{"formula": "Ho2Sn2O7", "sg": "Fd-3m", "case": "element: Ho", "xc": "r2SCAN, harmonic", "r2SCAN rms vibrational amplitude of Ho per Cartesian direction at 298 K [angstrom]": 0.073}